Crystal, Method, Remark, Result
a-BTbO₃ deposited on GaAs, dielectric-dependent PBE0, a learned potential made the glass; this method failed its lab check; 4f levels left out, computed gate dielectric bandgap 7.157 eV
P-1 Mg2V2O7(001) on P21/c ZrO2(110), r2SCAN+rVV10, -, interface separation energy 1.52 J/m^2; closest atomic contact across the interface 1.96 Å; interfacial dipole shift -0.13 eV
Pmc2₁ AlInN₂(010) [wurtzite (10-10)] on a Fm3̄m TmN(100) substrate, r2SCAN+rVV10 with HSE06 band edges, 4f levels left out, VBO (AlInN₂ − TmN) -1.44 eV; CBO (AlInN₂ − TmN) 0.14 eV
Im3̄m W(100)/Fm3̄m NdTe(100) interface, r2SCAN+rVV10, -, interface separation energy 2.93 J/m^2; closest atomic contact across the interface 2.89 Å; ΔΦ (W relative to NdTe) 1.39 eV